Computed values

According to PET-MAD-S 1.6 (machine-learned potential), CdTe₃Zn₂ (space group P3m1, no. 156) (-2% uniaxial strain along [1-100]) has a strain energy per atom of 1.936 meV atom⁻¹ and a uniaxial normal stress (compression negative) of -1.025 GPa.